Simulation summary

Compound & Symmetry & Case & Functional & Remark & ΔH$_f$ [eV atom⁻¹] & lab value \\
\hline
BrI & F$\bar{4}$3m & - & rev-vdW-DF2 & - & 0.3 & BrI (Cmc21): formation enthalpy -10.5 kJ/mol (298 K) \\
UPdIn & P$\bar{6}$2m & - & SevenNet-0 (machine-learned potential) & - & -0.3 & - \\
LuAuO$_2$ & R$\bar{3}$m & - & GGA-PBEsol & - & -2.2 & - \\
Th$_2$NiSnN$_2$As$_2$ & P$\bar{4}$m2 & - & rSCAN & - & -1.1 & - \\
TaW2Cu & Fm-3m & - & PET-MAD-S 1.6 (machine-learned potential) & - & 0.5 & - \\
GeSb$_2$S$_2$Te$_2$ & Pmm2 & - & optB86b-vdW & doubtful: it includes the strain energy of another functional's geometry & -0.1 & - \\
Rh3AgCu4 & P2/m & - & GGA-PBEsol & - & 0.1 & - \\
CsPbCO$_3$F & P$\bar{6}$m2 & - & RPA@r2SCAN & - & -1.9 & - \\
Cd$_3$PbSe$_2$Te$_2$ & Fmm2 & - & r²SCAN & - & -0.6 & - \\
Ag2CdPbS3Te & Cm & - & PET-OMat-S (machine-learned potential) & - & -0.2 & - \\
Nb$_2$Pt & I4/mcm & - & SevenNet-l3i5 (machine-learned potential) & - & -0.4 & - \\
Co3AgCu4 & Cm & - & PET-OMat-S (machine-learned potential) & - & 0.2 & - \\
Pt$_5$GeP & P4/mmm & - & GAM & - & -0.4 & - \\
Fe$_2$Co$_3$Cu$_3$ & P$\bar{4}$m2 & - & GGA-PBEsol & - & 0.1 & - \\
NbNiCo$_2$ & P4/mmm & - & AM05 & doubtful: it includes the strain energy of another functional's geometry & -0.2 & - \\
TaGeW$_2$Si$_2$ & Amm2 & - & HSE & - & 0.1 & - \\
RbLaV2O6 & Fm-3m & - & GGA-PBEsol & - & -2.7 & - \\
ordered Hf$_{0.25}$Ti$_{0.75}$O$_2$ & C222 & - & WC & doubtful: it includes the strain energy of another functional's geometry & -3.3 & - \\
Pb2AlTaO6 & Fm-3m & - & HSE & - & -2.3 & - \\
C$_{10}$H$_6$As$_4$Se$_4$ & Fmmm & - & SCAN+rVV10 & - & 0.3 & - \\
Ba$_2$NiO$_3$F & P4/nmm & - & r²SCAN & - & -2.5 & - \\
CaCuBi & P4/nmm & - & LAK & doubtful: it includes the strain energy of another functional's geometry & -0.4 & - \\
InGa$_3$Al$_4$N$_2$P$_6$ & Cm & - & WC & doubtful: it includes the strain energy of another functional's geometry & -0.3 & - \\
Li3LaSb2 & P-3m1 & - & GGA-PBEsol & - & -0.9 & - \\
Ti$_2$NbGe$_2$ & P4/mbm & - & LDA & doubtful: it includes the strain energy of another functional's geometry & -0.7 & - \\
magnesium metatitanate & R$\bar{3}$ & R$\bar{3}$ ordered phase, 62% dissimilar pairs & MACE-MPA-0 (machine-learned potential) & - & -3.0 & MgTiO3 (trigonal, R-3): formation enthalpy -1572.6 kJ/mol (298 K) \\
lithium tantalate & Pnma & - & GGA-PBEsol & - & -2.7 & LiTaO3 (hexagonal, R3c): formation enthalpy -1419.2 kJ/mol (298 K) \\
GeHfO$_3$ & Pm$\bar{3}$m & - & MACE-MPA-0 (machine-learned potential) & - & -2.3 & - \\
Be$_2$SnPbP$_4$ & I$\bar{4}$ & - & HSE & doubtful: it includes the strain energy of another functional's geometry & -0.2 & - \\
Cu$_6$Hf$_2$TiAs$_6$ & P$\bar{3}$1m & - & r²SCAN & - & -0.5 & - \\
Pt$_3$AgCd$_2$ & P4/mmm & - & optB88-vdW & doubtful: it includes the strain energy of another functional's geometry & -0.2 & - \\
In$_3$Al$_2$GaN$_5$P & Cm & - & PET-OMat-S (machine-learned potential) & - & -0.3 & - \\